[r²SCAN] low-density amorphous structure of InGaZnO4 at 5.24 grams per cubic centimetre, O atom (bonded to 3 In at 2.09 to 2.14 Å), defect-free, quenched sample 5 (remark: such values missed their lab check; a learned potential made the glass): NQCC C_Q for ¹⁷O = 6.33 MHz, electric field gradient asymmetry parameter = 0.33
[r²SCAN] gallium zinc oxide (amorphous, 5 Ga per 1 Zn), O atom (bonded to 3 Ga at 1.84 to 1.89 Å), defect-free, quenched sample 2 (remark: such values missed their lab check; a learned potential made the glass): NQCC C_Q for ¹⁷O = 6.41 MHz, electric field gradient asymmetry parameter = 0.12